Calculated properties

1. loss of the last ligand from Al(N(CH₃)₂)* to form Al* and N(CH₃)₂* on Mo(111): optB88-vdW//rev-vdW-DF2 (remark: this method puts whole depositions too far uphill) reaction energy at infinite separation of the adsorbed species -0.03 eV
2. a-SiO₂ with an OH site density of 4.1 sites/nm², reaction O-H* + RuCpEt(CO)2 → O-RuEt(CO)2* + CpH (RuCpEt(CO)2 = dicarbonyl(cyclopentadienyl)(ethyl)ruthenium) at a full inhibitor layer of (dimethylamino)trimethylsilane (bound by SiMe3(NMe2) + H* → SiC3H9* + C2H7N; 2.8 per nm²), less one molecule per cell,, supercell area 1.45 nm², p_gas = 10 Pa: transition-state theory on r2SCAN+rVV10 (remark: not checked against measurements; one patch of a glass that a learned potential made; the slab has a lower form; with estimated vibrations) kB T² d ln k/dT for the reaction from the adsorbed state at 250 °C 1.57 eV, lg(A/s⁻¹) for the forward reaction of the adsorbed reactant, T = 250 °C 12.6, log10 of the first-order rate constant for reaction of the adsorbed species, in s⁻¹, at 250 °C -2.6, log kb (base 10, backward reaction, s⁻¹) at 250 °C 9.4, Arrhenius-form activation energy for release of the gaseous product from the surface at 250 °C 0.90 eV, base-10 logarithm of the Arrhenius A factor for release of the gaseous product from the surface, in s⁻¹, at 250 °C 16.6
3. pristine Ru(0001), reaction Ru(EtCp)2 → C14H17Ru* + H* (by C-H scission; Ru(EtCp)2 = bis(ethylcyclopentadienyl)ruthenium) at a full inhibitor layer of thiophene (bound by thiophene → C4H4S*; 2.5 per nm²), less one molecule per cell,, supercell area of 1.57 nm²: optB88-vdW//r2SCAN+rVV10 (remark: not checked against measurements; an unconfirmed saddle) apparent activation energy relative to the separated reactants -0.26 eV, transition-state energy relative to the adsorbed state 1.03 eV, transition-state destabilization by the inhibitor (positive if raised), inhibited minus uninhibited surface at their respective best sites 1.42 eV
4. disordered RuO2 layer on Ru(0001), with 3.8 OH per nm² (a model of ruthenium's native oxide), reaction O-H* + Ru(EtCp)2 → O-Ru(EtCp)* + EtCpH (Ru(EtCp)2 = bis(ethylcyclopentadienyl)ruthenium) at a full inhibitor layer of (dimethylamino)trimethylsilane (bound by SiMe3(NMe2) + H* → SiC3H9* + C2H7N; 2.5 per nm²), 1.57 nm² cell: rev-vdW-DF2//r2SCAN+rVV10 (remark: not checked against measurements; a surface atom is drawn up, over an unknown barrier; its electronic state is in doubt; one patch of a glass that a learned potential made) reaction energy with the products still adsorbed, referenced to the separated reactants 2.07 eV, overall reaction energy, separated reactants to separated products 2.05 eV
5. reactant complex of the gas-phase ligand exchange Ni(CH2CHCH2)Cp + AlCl3 → Ni(CH2CHCH2)Cl + AlCpCl2, singlet state: PBE0-D3(BJ)//ωB97X-D3(BJ) (remark: not checked against measurements; spin-contaminated) enthalpy at 298 K with respect to the infinitely separated reactants -92.1 kJ/mol
6. Nd-substituted polar orthorhombic HfO₂ with Nd on 6.25% of cation sites and 1.56% of the O sites vacant to compensate it, (001) film, +2% biaxial strain, Hf₃₀Nd₂O₆₃ SQS cell, single domain, axis 1 = long axis, axis 3 ∥ P (fluorite reference): r2SCAN+rVV10 clamped-ion piezoelectric constant e33 0.53 C/m2, piezoelectric tensor component e33, internal-displacement contribution -2.65 C/m2, clamped-ion C33 420 GPa
7. the gas-phase dissociative ionization e⁻ + SnMe2(vinyl) → SnMe2 + C2H3⁺ + 2 e⁻: CCSD(T)//ωB97X-D3(BJ) (remark: not checked against measurements) thermochemical reaction threshold ΔE(0 K) 10.64 eV
8. decomposition of adsorbed CH₃NH₂ to adsorbed CH₃NH and adsorbed H on silicon-terminated HfSi(210) (indexed with b < c < a): optB88-vdW//rev-vdW-DF2 (remark: the same calculation in rev-vdW-DF2 missed its lab check) activation barrier relative to the adsorbed reactant 1.16 eV, apparent activation barrier, referenced to the gas-phase reactant -0.37 eV